Q: What does DFT-r2SCAN give for ThMoB4 [Cmmm]?
A: The stiffness matrix element C11 is 469 GPa, the stiffness matrix element C12 is 79.7 GPa, the stiffness matrix element C13 is 132 GPa, the stiffness matrix element C22 is 470 GPa, the stiffness matrix element C23 is 126 GPa and the stiffness matrix element C33 is 419 GPa.

Q: What does DFT-r2SCAN give for LaBe13 [Fm-3c]?
A: The interband contribution to ε2 at 3 eV is 14 and the interband contribution to ε2 at 5 eV is 8.7.

Task: estimate the r2SCAN+rVV10 result for LiCrGeS3 [P2_1/m].
Answer: average spin moment per Cr atom including induced moments 3 μB

Q: What does DFT-r2SCAN give for Sr2Pd3GaAl4 [P-4m2]?
A: The bulk modulus B0 is 80 GPa.

Q: What does r2SCAN+U give for Ca3ZnMnO6 [R-3c]?
A: The dNN(Mn–O) is 1.91 Å, the dNN(Zn–O) is 2.15 Å and the dNN(Ca–O) is 2.35 Å.

Q: What does r2SCAN+U shifted to the HSE06 gap give for Tl2W3MoO12 [C2/m]?
A: The calculated excess of the optical onset over the energy gap is 0.60 eV, the direct absorption onset at α = 10 μm⁻¹ is 3.52 eV, the α_direct at λ = 589 nm is 3.9 per μm and the limiting efficiency of a 0.5-micrometre-thick solar cell based on the direct absorption spectrum is 16.4 %.

Q: What does r2SCAN+rVV10 shifted to the HSE06 gap give for C14H28N4O18S2V2 [P-1]?
A: The direct absorption onset at α = 1 μm⁻¹ is 4.01 eV, the calculated excess of the optical onset over the energy gap is 0.01 eV, the direct absorption onset at α = 10 μm⁻¹ is 6.05 eV, the α_direct at λ = 589 nm is 0.00 per μm and the limiting efficiency of a 0.5-micrometre-thick solar cell based on the direct absorption spectrum is 0.0 %.

Task: estimate the r2SCAN+U result for AlCrAsO6 [P-31c].
Answer: spontaneous magnetization 0.28 T and spin polarisation P(EF) 100 %